Simulation summary

Within DFT-r2SCAN, AcAgHg (P-6m2) is found to have an energy of formation of -0.47 eV/atom. OsBr3Cl (Cc) was studied in r2SCAN+rVV10, where its energy of formation equals -0.29 eV/atom. Within r2SCAN+rVV10, rubidium silver scandium iodide (Rb2AgScI6) (Fm-3m, no. 225) is found to have an energy of formation of -1.29 eV/atom. Within r2SCAN+rVV10, lead tin chloride (PbSn2Cl6) (P21/c, no. 14) is found to have an energy of formation of -1.27 eV/atom. intermetallic Sc6Ir5Sn (Immm, no. 71) was studied in DFT-r2SCAN, where its energy of formation equals -0.97 eV/atom. Sr2ScTaO6 (P21/c) was studied in DFT-r2SCAN, where its energy of formation equals -3.50 eV/atom. Sc4NSe3 (Cmmm, no. 65) was studied in DFT-r2SCAN, where its energy of formation equals -1.80 eV/atom. Within DFT-r2SCAN, intermetallic YMg2Ga6 (P6/mmm, no. 191) is found to have an energy of formation of -0.27 eV/atom. Ba2BeP2 (Ibam) was studied in r2SCAN+rVV10, where its energy of formation equals -1.08 eV/atom. cesium uranium vanadium oxide (Cs4U2V2O13) (Pmmn, no. 59) was studied in DFT-r2SCAN, where its energy of formation equals -2.85 eV/atom. hafnium titanium selenide (Hf2TiSe6) (C2/m, no. 12) was studied in r2SCAN+rVV10, where its energy of formation equals -1.44 eV/atom. Ca2AsP (P-6m2) was studied in r2SCAN+rVV10, where its energy of formation equals -1.26 eV/atom. Sr2LaNi9 (R-3m) was studied in DFT-r2SCAN, where its energy of formation equals -0.06 eV/atom. La2PI2 (P-3m1, no. 164) was studied in r2SCAN+rVV10, where its energy of formation equals -1.83 eV/atom. Within r2SCAN+rVV10, K6WP4 (P63mc) is found to have an energy of formation of -0.55 eV/atom. LaNiP (P63/mmc) was studied in DFT-r2SCAN, where its energy of formation equals -1.28 eV/atom.